Calculated properties

Crystal & Symmetry & Theory & Result \\
\hline
Fe$_3$Pd$_3$Pt$_2$ & Pmmm, orthorhombic & SevenNet-0 (machine-learned potential) & atomic volume 14.2 A^3/atom \\
CoSnBi & R$\bar{3}$m, rhombohedral & r2SCAN+rVV10 & D(E) averaged from about 0.2 eV below to about 0.2 eV above E$_F$ 0.586 states/eV per atom \\